Computed values

When a Zn atom (bonded to 4 O; 3.00 Å from the defect) at an O vacancy holding one H (charge -1; as H on metal; the missing O was bonded to 2 Ga and 1 Zn; nearest metals Ga at 1.6 Å, Zn at 1.7 Å, Ga at 2.1 Å, Ga at 3.1 Å and Zn at 3.5 Å) in melt-quenched amorphous InGaZnO4 (quench rate 3 K/ps) is calculated with HSE06 on r2SCAN geometries (remark: such values missed their lab check; a learned potential made the glass; it may ionize in a larger cell; metals trap two of the electrons, and in HSE06 such forms are almost never as stable as charge +1), the ⁶⁷Zn quadrupole coupling constant (C_Q) is -8.6 MHz.